Calculated properties

ZnGa2GeN4 [Pmn2_1] / r2SCAN+rVV10 / formation energy: -0.6 eV per atom
GeAs4Te7 [P-3m1] / vdW-DF-cx / formation energy: 0.0 eV per atom
BaY2O2 [I4/mmm] / r²SCAN / formation energy: -2.5 eV per atom
Rb2NiO2 [I4/mmm] / r2SCAN+U / formation energy: -1.3 eV per atom
RbAlS3 [Cc] / r²SCAN / formation energy: -1.2 eV per atom
AgHg2GaS4 [I-42m] / vdW-DF-cx / formation energy: -0.3 eV per atom
ordered Hg0.25Zn0.75O [Pmn2_1] / r2SCANh / formation energy: -1.3 eV per atom
KSn2 [P-3m1] / r²SCAN / formation energy: -0.2 eV per atom
Sb2AsS2 [C2/m] / r2SCAN+D4 / formation energy: -0.2 eV per atom
Mg2AgAlPo4 [I-42m] / r²SCAN / formation energy: -0.5 eV per atom
ordered Cd0.5Zn0.5Te [I-42d] / HSEsol / formation energy: -0.6 eV per atom
AgMn3Cl8 [C2/m] / r2SCAN+rVV10 / formation energy: -1.4 eV per atom
Sr2GdCu2TaO8 [I4/mcm] / r2SCAN+U / formation energy: -2.7 eV per atom
Ta4N5 [I4/m] / r²SCAN / formation energy: -1.3 eV per atom
Cu2Ge [P63/mmc] / r²SCAN / formation energy: 0.2 eV per atom
KZnAs [P6_3/mmc] / r2SCAN+rVV10 / formation energy: -0.6 eV per atom
Ni2GaAl2 [P-3m1] / r²SCAN / formation energy: -0.6 eV per atom
Bi4O4Se3 [Cm] / r2SCAN+rVV10 / formation energy: -1.0 eV per atom
Y3Se4 [Cmmm] / r²SCAN / formation energy: -2.2 eV per atom
Sc2Se3 [Fddd] / r2SCAN+rVV10 / formation energy: -2.0 eV per atom
Pu2C3-type Th2C3 / r²SCAN / formation energy: -0.4 eV per atom
Na3Mn2SbO6 [C2/m] / r2SCAN+U / formation energy: -2.0 eV per atom
wurtzite MgSe [P63mc] / HSE06 / formation energy: -1.4 eV per atom; vs measured: MgSe (rocksalt, Fm-3m): formation enthalpy = -272.3 kJ/mol, or -1.411 eV/atom (298 K)
TaNiSi [Pnma] / r²SCAN / formation energy: -0.7 eV per atom
Ba7In3O2 [Cmmm] / rev-vdW-DF2 / formation energy: -1.2 eV per atom
MnCo2Ga4 [P4/mmm] / r²SCAN / formation energy: -0.2 eV per atom
NiIrSbO6 [P4_2nm] / r2SCAN+U / formation energy: -1.3 eV per atom
Ti2ON2 [P1] / r²SCAN / formation energy: -2.1 eV per atom
gamma-GeTe / HSE06+D3 / formation energy: -0.1 eV per atom; vs measured: GeTe (R3m): formation enthalpy = -7.8 kcal/mol (298 K)
MnP-type PdGe / r2SCAN+rVV10 / formation energy: -0.4 eV per atom
Cu2ZnSnTeSe3 [P1] / r²SCAN / formation energy: -0.4 eV per atom
Y4ZrN5 [C2/m] / r²SCAN / formation energy: -2.0 eV per atom